[rev-vdW-DF2] solid Lu(C5H5)3, molecular crystal, space group P212121, 4 formula units per primitive cell, hypothetical packing copied from the Yb analogue: average length of the Lu–C bonds = 2.632 Å, closest approach of carbon and hydrogen atoms in different molecules = 2.65 Å, shortest H···H contact between neighboring molecules = 2.20 Å, shortest C···C contact between neighboring molecules = 3.37 Å, closest approach of lutetium and carbon atoms in different molecules = 3.99 Å